Ta4N3 [I4/mmm], Ni migration by the interstitial mechanism, an ordered alloy by DFT-r2SCAN → QTAIM (Bader) net atomic charge of Ni at the saddle point -0.97 e, transition-state nickel magnetic moment 0.0 μ_B, transition-state relaxation volume 14.5 Å3, shortest Ni-Ta interatomic distance at the saddle point 2.12 angstrom, shortest Ni-N interatomic distance at the saddle point 2.72 angstrom